Task: estimate the HSE06 ΔSCF on r2SCAN+rVV10 geometries result for a surface O atom (bonded to 2 Al, and to Al of the adsorbate; accepting an H bond from O; 0.1 Å above the adsorbate-free surface's top heavy atom) beside the adsorbed product of the step O-H* + AlEt3 → O-AlEt2* + C2H6 on hydroxylated α-Al₂O₃(0001) surface with 15.3 bridging OH groups per nm² (coverage 0.73 per nm²) (remark: its lab check passed, but had no case like this; the product may have lower forms).
Answer: oxygen 1s ionisation energy referred to the adsorbate-free surface's vacuum level after calibration against a single measured line 533.96 eV and XPS chemical shift of O 1s from the substrate component -0.19 eV

Q: What does r2SCAN ΔSCF on r2SCAN+rVV10 geometries give for a surface O atom (bonded to H and Si, and to Ta of the adsorbate; donating an H bond to O; 0.1 Å below the adsorbate-free surface's top heavy atom) beside intact adsorbed Ta(OEt)5 on α-cristobalite SiO₂(101) with 4.9 Q³ silanols/nm² (coverage 0.61 per nm²) (remark: its lab check passed, but had no case like this)?
A: The oxygen 1s ionisation energy referred to the adsorbate-free surface's vacuum level after calibration against a single measured line is 538.54 eV, the XPS chemical shift of O 1s from the substrate component is 0.57 eV, the initial-state contribution to the substrate-referenced oxygen 1s binding-energy shift is 0.68 eV and the ΔBE_final(O 1s) vs. substrate peak is -0.11 eV.

Task: estimate the r2SCAN ΔSCF on r2SCAN+rVV10 geometries result for an O atom (in CH3O3S; bonded to S; accepting an H bond from O) of the adsorbed product of the step OH* + MeSO3H → O3SMe* + H2O on hydroxylated (1̄11) surface of monoclinic HfO₂ with 2.3 terminal and 2.3 bridging OH groups per nm² (coverage 0.76 per nm²) (remark: its lab check passed, but had no case like this; the product may have lower forms).
Answer: oxygen 1s ionisation energy referred to the adsorbate-free surface's vacuum level after calibration against a single measured line 537.30 eV, XPS chemical shift of O 1s from the substrate component 2.10 eV, initial-state contribution to the substrate-referenced oxygen 1s binding-energy shift 0.79 eV and ΔBE_final(O 1s) vs. substrate peak 1.31 eV